Cu-site B in amorphous Cu50Ta50, site average by RPBE on r²SCAN geometries (remark: not checked against measurements; a learned potential made the glass; only 1 site gave a value; sites were chosen for an easy hop of the host's atom) → energy gained on bringing a Cu vacancy from far away to a neighbouring site 0.15 eV, migration barrier into a neighboring Cu vacancy 0.92 eV